Calculated properties

Crystal & Symmetry & Method & Remark & Result \\
\hline
MnTcBr6 (manganese technetium bromide) & R-3, #148 & r²SCAN+U+rVV10 & - & net magnetization 0.25 μ_B/atom \\
H6 Li2 Mn1 O6 & P-3, #147 & r²SCAN+rVV10 & - & average volume per atom 7.0 Å³/atom \\
LiIr2Ga4 intermetallic & P4/mmm, #123 & r2SCAN & - & crystallographic density Dx 10.54 g cm⁻³; energy relative to competing phases 20 meV per atom; crystal binding energy relative to isolated atoms 4.38 eV per atom; DOS at the Fermi level 0.38 per eV per atom \\
K2 O6 Te1 Ti1 & Fm-3m, #225 & PBE & - & average volume per atom 12.4 Å³/atom \\
Mn4Pd6Hg5B4 (manganese palladium mercury boride) & Immm, #71 & r2SCAN & the magnetic order is undecided & maximum local magnetic moment 3.10 μ_B; magnetization 0.00 T; magnitude of the spin polarization at the Fermi level 0.0 %; magnetic energy difference ΔE = E_other − EFM (lowest-energy other order) -1 meV per magnetic atom \\
Br1 Cl1 Gd1 & R3m, #160 & r²SCAN+rVV10 & - & average volume per atom 27.9 Å³/atom \\
B7 H5 O8 & C2, #5 & PBE & - & formation energy from the elements -1.57 eV per atom \\
Rb2NaAuO2 (rubidium sodium gold oxide) & I4/mmm, #139 & r2SCAN & - & net magnetization 0.00 μ_B/atom \\
half-Heusler LiMgBi & - & HSE06 & - & average volume per atom 25.6 Å³/atom \\
TlAlTi2O6 (thallium aluminum titanium oxide) & Cm, #8 & r²SCAN+rVV10 & - & compression modulus 78 GPa \\
PdV2S4 (palladium vanadium sulfide) & I-4m2, #119 & r2SCAN & - & average volume per atom 17.1 Å³/atom \\
NiAlF6 & P4/mmm & r²SCAN+U & - & formation energy from the elements -2.79 eV per atom \\